Within HSE06, a neutral H interstitial in Ti3AuAl2 [P4/mmm] (24-atom cell, from the pure elements) (remark: doubtful: it includes the strain energy of another functional's geometry) is found to have an E$_f$ of -0.3 eV.
Within r2SCAN+rVV10, neutral V$_{Pd}$ in MnO$_6$Pd$_2$ [P-31m, #162] (27-atom host supercell, chemical potentials taken from the elemental phases) is found to have an E$_f$ of 5.2 eV.
Within HSE06, a neutral S interstitial in Zn7S6Se [Cm] (28-atom cell, from the pure elements) (remark: doubtful: it includes the strain energy of another functional's geometry) is found to have an E$_f$ of 2.5 eV.
Neutral V$_{Se}$ (2-fold site) in Al$_2$Se$_3$ [I4$_1$md, #109] (Al-rich case, periodic cell with 30 atoms) was studied in revTPSS (remark: doubtful: it includes the strain energy of another functional's geometry), where its E$_f$ equals 1.8 eV.
Within PET-MAD-S 1.6+D3(BJ) (machine-learned potential), neutral F$_{i}$ in Br$_5$Pb$_2$Rb [I4/mcm, #140] (32-atom host supercell, chemical potentials taken from the elemental phases) is found to have an E$_f$ of -1.8 eV.
A neutral Al-on-Pt antisite (5-fold site) in LaPt2AlSi [P4/nmm] (40-atom cell, from the pure elements) was studied in rVV10 (remark: doubtful: it includes the strain energy of another functional's geometry), where its E$_f$ equals 1.8 eV.
Within PBEsol, neutral V$_{Cu}$ (site 3 of 3) in Cu$_9$Mg$_2$Sc [C2/m, #12] (36-atom host supercell, chemical potentials taken from the elemental phases) is found to have an E$_f$ of 1.2 eV.
A neutral Pt vacancy in CaPt3Al2 [P6/mmm] (36-atom cell, from the pure elements) was studied in r²SCAN, where its E$_f$ equals 2.6 eV.
Neutral Sb$_{Ga}$ (4-fold site) in Ga$_3$Pt$_4$SbSr$_2$ [P-4m2, #115] (30-atom host supercell, chemical potentials taken from the elemental phases) was studied in SOGGA (remark: doubtful: it includes the strain energy of another functional's geometry), where its E$_f$ equals 0.3 eV.
Neutral Mg$_{Rh}$ in Mg$_2$RhSr [R3m, #160] (32-atom host supercell, chemical potentials taken from the elemental phases) was studied in rev-vdW-DF2 (remark: doubtful: it includes the strain energy of another functional's geometry), where its E$_f$ equals 0.7 eV.
Within SevenNet-0 (machine-learned potential), neutral V$_{Zr}$ in CrN$_5$Ti$_2$Zr$_2$ [I4/mmm, #139] (50-atom host supercell, chemical potentials taken from the elemental phases) is found to have an E$_f$ of 2.7 eV.
A neutral As vacancy in YAsTe [P4/nmm] (48-atom cell, from the pure elements) was studied in SevenNet-l3i5 (machine-learned potential), where its E$_f$ equals 1.2 eV.